crystal	space group	case	functional	remark	result
SrPt₅Sb	P-1, No. 2	neutral V_Sb, 42-site supercell	HSE	-	electronic DOS in a window of about ±0.4 eV centered on the Fermi energy 0.517 states/eV per atom
W₂Co	I4/mcm, No. 140	(101) surface, film 3.7 angstroms in thickness	GGA-PBEsol	-	E_surf 3.6 J/m2
HfNi₂B₂	I4/mmm, No. 139	-	r²SCAN	-	electronic DOS in a window of about ±0.4 eV centered on the Fermi energy 0.510 states/eV per atom
Rb₄HfTe₄	I-42m, No. 121	S_Te, 1/16 substitution	r2SCAN+rVV10	doubtful: it includes the strain energy of another functional's geometry	substitution energy -0.8 eV
SnGeBi4Te8	Cm	sheet, 2 layers	r2SCAN+D3(BJ)	-	calculated band-gap energy 0.0 eV
ZrTi₂Ni₉	R-3m, No. 166	-	HSE12s	-	calculated band-gap energy 0.0 eV
Ir₂ZnGa	P4/mmm, No. 123	(110) surface, film 6.4 angstroms in thickness	GGA-PBEsol	-	E_vac − EF 5.0 eV
Cr3Si-type Mo₃Sn	-	Pb_Sn, 1/8 substitution	LDA (VWN)	-	electronic DOS in a window of about ±0.4 eV centered on the Fermi energy 0.599 states/eV per atom